Simulation summary

Pd4Ru3CoSi4 (I-42m, tetragonal)
functional: BEEF-vdW
remark: doubtful: it includes the strain energy of another functional's geometry
excess enthalpy over a mechanical mixture of P4/nmm CoPdSi and P4/nmm RuPdSi: 9.135 meV per atom